DFT results

With r²SCAN, we obtain for CuPdS₂ (2 1 1) (Pmna, orthorhombic) a surface energy of 0.7 J/m².
With r²SCAN, we obtain for VAu₄ (3 0 1) (I4/m, tetragonal) a surface energy of 1.2 J/m².
With r²SCAN, we obtain for ordered CuInSe₀.₅S₁.₅ (1 1 1̄) (C2, monoclinic) a surface energy of 0.5 J/m².
Calculations on Sr₆P₃N (213̄4) (R3̄, rhombohedral) with r²SCAN yield a surface energy of 0.7 J/m².
Calculations on Ho₃CO₂ (1 0 1̄) (C2/c, monoclinic) with r²SCAN yield a surface energy of 1.2 J/m².
With r²SCAN, we obtain for MgPt₂Al (1 1 0) (P4/mmm, tetragonal) a surface energy of 1.5 J/m².
With r²SCAN, we obtain for NaBa₄Al₂B₈O₁₈Br₃ (0 0 1) (P4₂nm, tetragonal) a surface energy of 1.0 J/m².
Calculations on HfMoN₂ (1 1 2) (Pnma, orthorhombic) with r²SCAN yield a surface energy of 2.1 J/m².
Calculations on Y₆GeS₄ (1 3 0) (Cmcm, orthorhombic) with r2SCAN+rVV10 yield a surface energy of 1.0 J/m².
With r²SCAN, we obtain for Ba₄In₂Te₂S₅ (1 1 0) (P4/mbm, tetragonal) a surface energy of 0.5 J/m².
Calculations on tetragonal mercury(II) oxide (2 1 1) with r²SCAN (remark: perhaps lowered by a distortion) yield a surface energy of 0.4 J/m².
Calculations on the (11-20) surface of MgHg4Te5 (P3m1) with r2SCAN+rVV10 yield a surface energy of 0.3 J/m².
With r²SCAN, we obtain for the (001) surface of Cd2Sn2As3P (C2) a surface energy of 0.6 J/m².
With r²SCAN, we obtain for alpha-ThSi2-type lanthanum disilicide (1 1 0) a surface energy of 0.8 J/m².
With r²SCAN, we obtain for HfOsSb (1 1 0) (F4̄3m, cubic) a surface energy of 1.6 J/m².
Calculations on Ca₃GeO (1 0 0) (Pnma, orthorhombic) with r²SCAN yield a surface energy of 0.8 J/m².
Calculations on the (013) surface of W2FeB2 (Immm) with r²SCAN yield a surface energy of 3.4 J/m².
With r2SCAN+rVV10, we obtain for As₄Te₄ (1 0 2̄) (P2₁/c, monoclinic) a surface energy of 0.2 J/m².
With r²SCAN, we obtain for the (001) surface of La11InGa20O48 (F222) (remark: may be polar) a surface energy of 1.5 J/m².
Calculations on W₂Ni₃Si Laves phase (112̄1) with r²SCAN yield a surface energy of 3.2 J/m².
With r²SCAN, we obtain for Sr₆In₂O (1 0 0) (Fm3̄m, cubic) a surface energy of 0.5 J/m².
Calculations on the (10-2) surface of Bi3AsS3 (P21/m) with r2SCAN+rVV10 (remark: perhaps lowered by a distortion) yield a surface energy of 0.3 J/m².
With r2SCAN+rVV10, we obtain for the (100) surface of In2SeS2 (I41md) a surface energy of 0.6 J/m².
Calculations on SrCu₆Si₂ (1 1 2) (P4/mmm, tetragonal) with r²SCAN yield a surface energy of 1.3 J/m².